Compound & System & Functional & Remark & Result \\
\hline
substitutional Sb on the Ta site in amorphous Ta50Si20N30 & mean over sites & r2SCAN & not checked against measurements; a learned potential made the glass; sites were chosen for an easy hop of the host's atom & vacancy exchange barrier with a neighboring Ta vacancy 0.37 eV \\
Ga-Zn-O in the amorphous phase (Ga:Zn at. ratio 5:1) & O atom (bonded to 2 Ga and 1 Zn; 3.98 Å from the defect) at an O vacancy (charge 0; the missing O was bonded to 3 Ga; nearest metals Ga at 1.5 Å, Ga at 1.6 Å, Ga at 2.2 Å, Ga at 3.1 Å and Zn at 3.5 Å) & r2SCAN & such values missed their lab check; a learned potential made the glass; the sign means little, as η is near 1 & ¹⁷O C_Q 4.38 MHz; quadrupole asymmetry parameter η 0.95 \\